First-principles data

Within WC, LuSrO4 [Cm, No. 8] is found to have a ΔH_f of -2.46 eV atom⁻¹. ordered Ba0.5Ca0.5LiP [P-3m1, No. 164] was studied in DFT (LDA) (remark: doubtful: it includes the strain energy of another functional's geometry), where its ΔH_f equals -1.04 eV atom⁻¹. Within DFT-PBEsol, Hf3BN [R3m] is found to have a ΔH_f of -0.96 eV atom⁻¹. GaCu2BSe4 [I-4, No. 82] was studied in DFT (r2SCAN), where its ΔH_f equals -0.37 eV atom⁻¹. ordered Si0.5Sn0.5 [I212121, No. 24] was studied in PET-OMAD-S (machine-learned potential), where its ΔH_f equals 0.12 eV atom⁻¹. HfTa3CN3 [Pm-3m] was studied in DFT (LDA), where its ΔH_f equals -1.37 eV atom⁻¹. GaZr3 [Pm-3n, No. 223] was studied in DFT-PBEsol, where its ΔH_f equals -0.34 eV atom⁻¹. Within vdW-DF3-opt1, ordered Hf0.5Zr0.5SnS4 [Cm, No. 8] is found to have a ΔH_f of -1.12 eV atom⁻¹.